Simulation summary

Task: estimate the DFT (r2SCAN) result for the (001) surface of Ag4Zn3Al2 in P-1 (slab: large).
Answer: adsorption energy of OH calculated with the r²SCAN functional -0.83 eV

Q: What does DFT (r2SCAN) give for the (110) surface of SrAu2Bi4 in P42/mnm?
A: The adsorption energy of OH calculated with the r²SCAN functional is 0.04 eV, the adsorption energy of OOH calculated with the r²SCAN functional is 2.93 eV and the r²SCAN relative adsorption energy ΔΔE_ads(OH − OOH) is -2.892 eV.

Task: estimate the DFT (r2SCAN) result for the (112) surface of Pd3Se in Cmcm.
Answer: adsorption energy of OH calculated with the r²SCAN functional 0.53 eV, adsorption energy of OOH calculated with the r²SCAN functional 3.87 eV and r²SCAN relative adsorption energy ΔΔE_ads(OH − OOH) -3.343 eV

Q: What does DFT (r2SCAN) give for Al8 Mg3 Na1 (0001) in No. 156?
A: The adsorption energy of OH calculated with the r²SCAN functional is -1.55 eV, the r2SCAN-calculated chlorine adsorption energy ΔE_Cl is -1.91 eV and the r²SCAN adsorption energy difference ΔE_Cl − ΔE_OH is -0.359 eV.

Q: What does DFT (r2SCAN) give for the (11-1) surface of Ti4NbTe8 in C2/m (slab: large)?
A: The adsorption energy of OH calculated with the r²SCAN functional is -0.86 eV.

Task: estimate the DFT (r2SCAN) result for Bi1 Ho2 Ni2 (010) in No. 65.
Answer: adsorption energy of OH calculated with the r²SCAN functional -1.89 eV, r2SCAN-calculated chlorine adsorption energy ΔE_Cl -2.38 eV and r²SCAN adsorption energy difference ΔE_Cl − ΔE_OH -0.489 eV

Task: estimate the DFT (r2SCAN) result for Ir1 Pt1 (0001) in No. 166 (slab: large).
Answer: adsorption energy of OH calculated with the r²SCAN functional 0.82 eV, adsorption energy of OOH calculated with the r²SCAN functional 3.94 eV and r²SCAN relative adsorption energy ΔΔE_ads(OH − OOH) -3.116 eV

Task: estimate the DFT (r2SCAN) result for Cu1 Th2 (211) in No. 140.
Answer: adsorption energy of OH calculated with the r²SCAN functional -2.09 eV

Task: estimate the DFT (r2SCAN) result for Pt6 Sm1 Zr1 (111) in No. 225 (slab: large).
Answer: adsorption energy of OH calculated with the r²SCAN functional -0.90 eV, adsorption energy of OOH calculated with the r²SCAN functional 2.53 eV and r²SCAN relative adsorption energy ΔΔE_ads(OH − OOH) -3.424 eV